First-principles data

r2SCAN+rVV10 run on a-HfO2 (6.7 OH/nm²), reaction O-H* + ZrCl4 → O-ZrCl3* + HCl at a full inhibitor layer of butanethiol (bound by BuSH + OH* → C4H9S* + H2O; 3.3 per nm²), less one molecule per cell,, supercell area of 1.19 nm² (remark: an unconfirmed saddle; one patch of a glass that a learned potential made) finished: partial charge of the reacting O atom at the transition state from Bader analysis = -1.25 e, partial charge of the reacting H atom at the transition state from Bader analysis = 0.48 e, partial charge of the reacting Zr atom at the transition state from Bader analysis = 2.44 e, partial charge of the reacting Cl atom at the transition state from Bader analysis = -0.58 e